Computed values

## RhPoBr (space group C2/m), ultrathin sheet, N = 2 layers
rVV10 results
ionisation energy: 5.01 eV

## PbFCl-type gadolinium oxide chloride(100) slab, slab thickness = 3.9 Å
GGA-PBEsol results
ionisation energy: 6.87 eV

## Cs2AgCuBr6 (space group I4/mmm), (100) surface, 7.4 Å film
GGA-PBEsol results
ionisation energy: 6.25 eV

## Ca₃W₂N₆(101) slab (space group I4/mmm), slab thickness = 7.6 Å
DFT-LDA results
ionisation energy: 4.28 eV

## calcium carbonate(001) slab (space group P1̄), slab thickness = 18.7 Å
GGA-PBEsol results
ionisation energy: 6.02 eV

## Ge₄S₂SeTe(112̄0) slab (space group R3m), slab thickness = 9.8 Å
r²SCAN results
ionisation energy: 5.10 eV

## double perovskite Sc₂MnNiO₆(010) slab, slab thickness = 10.7 Å
r²SCAN results
remark: not the ground state
ionisation energy: 5.80 eV

## zinc perrhenate (space group P3̄m1), ultrathin sheet, layer count 1
TASK results
ionisation energy: 9.33 eV

## silver monobromide, slab model of the (110) surface, thickness ~14 Å, Rb replacing the outermost Ag atoms
GGA-PBEsol results
ionisation energy: 1.97 eV

## CdZn₂STe₂(112̄0) slab (space group P3m1), slab thickness = 4.2 Å
mBEEF results
ionisation energy: 5.98 eV

## silver aluminium oxide(101̄0) slab (space group P6₃/mmc), slab thickness = 5.0 Å
r²SCAN results
ionisation energy: 5.24 eV

## lithium fluorosulfate (space group C2/m), ultrathin sheet, layer count 1
mBEEF results
ionisation energy: 8.70 eV

## YMoN₃(010) slab (space group P2₁/m), slab thickness = 5.4 Å
HISS results
ionisation energy: 5.08 eV

## ordered GeS₀.₂₅Se₀.₇₅, substitutional Ga on the Ge site (site 3 of 4) in a sheet, sublattice concentration 1/16
HISS results
ionisation energy: 4.52 eV

## Fr₂RbNbTe₄(100) slab (space group I4̄2m), slab thickness = 18.4 Å
GGA-PBEsol results
remark: doubtful: the cells may differ in a second way, such as a distortion that only some of them made, so their differences needn't come from the stated change
ionisation energy: 4.84 eV

## Ba₂PbF₆(100) slab (space group Immm), slab thickness = 8.6 Å
HSE results
ionisation energy: 6.85 eV

## Mg3ZnO4 (space group P4/nmm), (100) surface, 4.5 Å film
GGA-PBEsol results
ionisation energy: 4.10 eV

## ScNbO4 (space group C2/c), (010) surface, 15.7 Å film
HISS results
remark: doubtful: the cells may differ in a second way, such as a distortion that only some of them made, so their differences needn't come from the stated change
ionisation energy: 8.43 eV

## RbScTe₂(112̄0) slab (space group R3̄m), slab thickness = 4.3 Å
HSE results
ionisation energy: 5.26 eV

## SnGe₂(001) slab (space group Imma), H-capped slab of thickness 12.0 Å
r²SCAN results
ionisation energy: 4.35 eV

## tungsten dioxydifluoride, substitutional Nb on the W site in a sheet, doped with 25% niobium
r²SCAN results
ionisation energy: 9.03 eV

## Rb2NiS2, (010) film, about 11 Å thick (on the ordered crystal's own axes)
r²SCAN results
ionisation energy: 3.52 eV

## Cd₄HgS₄Se(112̄0) slab (space group R3m), slab thickness = 6.2 Å
r2SCAN+D3(BJ) results
ionisation energy: 5.94 eV

## MgCd₂Hg₂Te₅(112̄0) slab (space group R3m), slab thickness = 4.6 Å
HSE results
ionisation energy: 5.77 eV

## ScSe₂ (space group P1̄), ultrathin sheet, layer count 1
rVV10 results
ionisation energy: 6.14 eV

## cubic calcium difluoride(311) slab, slab thickness = 8.2 Å
HISS results
ionisation energy: 9.34 eV
experimental value: CaF2 (Fm-3m): ionisation energy 11.96 eV (printed as work function, Fermi energy plus half the gap)

## Ba2CdSb2 (space group Cmc21), (100) surface, 4.9 Å film
DFT-LDA results
ionisation energy: 2.90 eV

## SrAl₂Te₄(100) slab (space group I422), slab thickness = 12.3 Å
GGA-PBEsol results
ionisation energy: 5.51 eV

## titanium(II) chloride (space group R3m), ultrathin sheet, N = 2 layers
r2SCAN+D3(BJ) results
ionisation energy: 4.37 eV

## Cd2HgSSe2 (space group Cmc21), (110) surface, 12.8 Å film
HSE results
ionisation energy: 6.26 eV

## Y2Cu2O5 (space group C2/m), (010) surface, 5.8 Å film
HISS results
remark: doubtful: this k-mesh is coarse for a metal
ionisation energy: 4.71 eV

## HfZrSSe₃ (space group Cm), ultrathin sheet, layer count 1
mBEEF results
ionisation energy: 6.29 eV